DFT results

Crystal & Symmetry & System & Method & Remark & Average volume per atom [Å^3/atom] \\
\hline
CI2Se4 & Pna21 & - & rVV10 & doubtful: it relaxed to a cell whose proportions differ from the given one's by over 8% & 30.2 \\
Ca4Zr3O10 & I4/mmm & under 2 GPa & PET-OMat-S (machine-learned potential) & - & 14.1 \\